First-principles data

Task: estimate the PBE result for the (11-20) surface of SiSn (P63/mmc) (5.7 Å film).
Answer: calculated bandgap 0.00 eV

Task: estimate the HSE06@PBE result for a thin film exposing the (110) face of SnSeS (~8 Å thick ({100} of the parent cubic lattice)).
Answer: calculated bandgap 1.48 eV

As measured, AgGaTe2 (I-42d) has a band gap of 1.32 eV (chalcopyrite, 300 K).
Task: estimate the r²SCAN result for AgGaTe2 (I-42d).
Answer: calculated bandgap 0.76 eV

Task: estimate the HSE06 result for the (100) surface of Cs3Rb3Cl3IBr2 (Cmm2) (8.7 Å film).
Answer: calculated bandgap 4.67 eV

In experiments on bulk ZnSe (wurtzite, P63mc), the band gap is 2.8 eV (0 K, direct).
Q: What does HSEsol give for the 2H-zinc selenide(10-10) surface (10.3 Å thick)?
A: The calculated bandgap is 2.76 eV.

In the lab, NbSi2 (P6222) shows a band gap of 0 eV (a metal, no gap).
Task: estimate the RPBE result for hexagonal niobium disilicide.
Answer: calculated bandgap 0.00 eV

Task: estimate the r2SCAN+rVV10 result for the CsCl-type CoGa(110) surface (12.2 Å thick).
Answer: calculated bandgap 0.00 eV

Task: estimate the HSE03 result for the tetragonal SrSnN2(100) surface (P4/nmm) (8.0 Å thick).
Answer: calculated bandgap 0.91 eV